Calculated properties

DFT (LDA) predicts that a bilayer of GaSe-type Ga2SSe (Se-Ga-Ga-S from the bottom) on GaS midway between AbbA BaaB and AbbA CbbC stacking (sites lettered from the bottom, anions in capitals, strained to a common lattice) (remark: not checked against measurements) has an E − E(AbbA BaaB) of 14.10 meV per unit cell, a perpendicular distance between facing atomic planes of neighbouring layers of 3.227 Å and a Δφ (electrostatic potential in vacuum, above minus below) of -204.5 mV.